rev-vdW-DF2 gives subsurface interstitial O under the Si-terminated ZrSi2(021) surface (axes c < a < b, 1.6 O atoms/nm², most stable site 2.58 to 5.16 Å deep) (remark: this method missed its lab check on pure metals) an absorption energy (O taken from gaseous H2O minus H2, negative if exothermic) of 0.71 eV and an energy relative to O on the surface of 2.25 eV.
rev-vdW-DF2 gives subsurface interstitial C under the Al-terminated Al3Ti(110) surface (1.4 C atoms/nm², most stable site up to 2.15 Å deep) (remark: this method missed its lab check on pure metals) an absorption energy (C taken from gaseous CH4 minus 2 H2, negative if exothermic) of 1.07 eV and an energy relative to C on the surface of -1.10 eV.
RPBE on rescaled rev-vdW-DF2 geometries predicts that interstitial N in the W(100) subsurface (1.2 N atoms/nm², lowest-energy site within 2.15 Å below the surface) (remark: the same calculation in rev-vdW-DF2 missed its lab check on pure metals) has an absorption energy (N taken from gaseous NH3 minus 3/2 H2, negative if exothermic) of 1.74 eV and an energy relative to N on the surface of 2.55 eV.
BEEF-vdW on rescaled rev-vdW-DF2 geometries predicts that interstitial S beneath the Al-terminated (110) surface of γ-TiAl (indices of the four-atom cell, 1.5 S atoms/nm², most stable site 2.15 to 5 Å deep) (remark: the same calculation in rev-vdW-DF2 missed its lab check on pure metals; metastable, as a structure with a displaced host atom lies lower) has an absorption energy (S taken from gaseous H2S minus H2, negative if exothermic) of 0.94 eV and an energy relative to S on the surface of 3.05 eV.